compound & symmetry & case & method & remark & formation energy [eV/atom] \\
\hline
Ag$_2$SnGeSi$_2$P$_6$ & P1 & P1-type order, 57% pairs of dissimilar atoms & hybrid DFT (HSE06) & doubtful: it includes the strain energy of another functional's geometry & -0.07 \\